Computed values

polar orthorhombic (Pca21) ZrO$_2$ with Ce on 6.25% of the cation sites, (001) film at 0% biaxial strain, one quasi-random Zr30Ce2O64 cell, single domain, axis 1 the long one and 3 along the polarization as counted from fluorite | DFT (LDA) (remark: not checked against measurements) | piezoelectric constant d33,f of a clamped film (along its normal): -5.16 pm/V